Simulation summary

Compound  Space group  Case  Method  Electron affinity χ [eV]
MnSO4(011) surface  Cmcm, #63  terminated by 2 O over 2 O and S, from the bulk band edges  HSE06 hybrid DFT  2.23
Ag2SeO4  Fddd  (010) surface, ending in 2 O over Ag, from the bulk band edges  HSE06 hybrid DFT  5.24